Simulation summary

Ru₄Nb₃TaLa₂ in No. 21
functional: HSEsol+SOC
volume per atom: 20.2 Å³/atom

CdSbSe₃ in No. 148
functional: rVV10
volume per atom: 28.6 Å³/atom

Ta3GaB3 in Imm2
functional: PET-OMAD-S (machine-learned potential)
remark: doubtful: it relaxed to a cell whose proportions differ from the given one's by over 8%
volume per atom: 11.9 Å³/atom

InCuRu in No. 129
functional: DFT (PBEsol)
volume per atom: 14.8 Å³/atom

SnY in No. 63
functional: r2SCAN meta-GGA
volume per atom: 27.5 Å³/atom

InAl6N7 in R3m
functional: DFT (PBEsol)
volume per atom: 11.1 Å³/atom

AlB₂N₂P in No. 119
functional: DFT-LDA
volume per atom: 9.1 Å³/atom

B2 AlCo in No. 221
functional: HSE06 hybrid DFT
volume per atom: 11.1 Å³/atom